Simulation summary

ordered Si₀.₅Ge₀.₅ (space group I4̄m2), B substitutional on Si (next to 2 Ge and 2 Si), 1 of 15 replaced
functional: DFT (PBE)
remark: doubtful: it includes the strain energy of another functional's geometry
ΔE_sub: 0.91 eV

ordered Hf₀.₅Zr₀.₅Si₀.₅Ge₀.₅O₄ (space group Pm)
functional: DFT (PBE)
mixing energy relative to HfZrSi₂O₈ and HfZrGe₂O₈ in the Pm structure: 12.33 meV atom⁻¹

Na3As-type lithium phosphide(112̄0) slab, t_film = 4.2 Å
functional: PBE+D3
VBM depth below vacuum: 3.25 eV

TiSeTe, sheet
functional: DFT (PBE)
remark: doubtful
electron work function: 4.88 eV

manganese iridium germanide Mn₂IrGe (space group F4̄3m), (110) slab, t_film = 6.2 Å
functional: DFT (r2SCAN)
electron work function: 4.67 eV

ordered Si₀.₂₅Ge₀.₇₅O₂ (space group C2), neutral O vacancy defect (site 3 of 4), pure-element reservoirs, 24-atom supercell
functional: PBE+D3(BJ)
defect formation enthalpy ΔH_f: 2.82 eV

BeCd4Se2Te3 (space group Cm)
functional: DFT (PBEsol)
volume: 29.0 Å³ per atom

InGaS₂Te(010) slab (space group Imm2), t_film = 7.5 Å
functional: DFT (PBEsol)
electron affinity χ: 3.20 eV